We ran r2SCAN+rVV10 on a surface Ta atom (bonded to H and 10 Ta; level with the adsorbate-free surface's top heavy atom; one of 2 alike) beside reacted iPrOH (split into C3H7O (on Ta) and H (on Ta)) on bare Ta(110) (coverage 0.81 per nm²) (remark: other products may be lower) and found that its d_Ta-H is 2.01 Å, its minimum bond distance r_min(Ta–Ta) is 2.78 Å and its maximum bond distance r_max(Ta–Ta) is 3.32 Å.